- Rb₂CuCrI₆ (P3̄m1): hybrid DFT (HSE06) formation energy -1.03 eV per atom
- BSe (R3̄m): hybrid DFT (HSE06) (remark: doubtful: it includes the strain energy of another functional's geometry) formation energy -0.22 eV per atom
- V₂PdAsS₄ (P312): DFT (PBEsol) formation energy -0.77 eV per atom
- Sb4GaN4As (I-4m2): PET-MAD-S 1.6 (machine-learned potential) formation energy 0.51 eV per atom
- KInS₂ (C2): PET-MAD-S 1.6 (machine-learned potential) formation energy -1.10 eV per atom
- CaBiSe₂F (P4/nmm): DFT (PBEsol) formation energy -1.73 eV per atom
- V₅W₃Pd₄ (I4mm), ordering with I4mm symmetry, 50% of pairs unlike: DFT (r2SCAN) formation energy -0.04 eV per atom
- TaCu₅Al₄ (P4/mmm): DFT (r2SCAN) formation energy -0.17 eV per atom
- Pb₆Si₃C (I4̄m2): DFT (PBEsol) formation energy 0.55 eV per atom
- Sr₂IrO₄ (I4/mmm): LAK (remark: doubtful: it includes the strain energy of another functional's geometry) formation energy -2.22 eV per atom
- Cu₃Te₆BrCl₂ (P1): DFT (PBEsol) formation energy -0.21 eV per atom
- ordered Ta₃Al₀.₅Ga₀.₅ (Amm2): SevenNet-0 (machine-learned potential) (remark: doubtful: it relaxed to a cell whose proportions differ from the given one's by over 8%) formation energy -0.12 eV per atom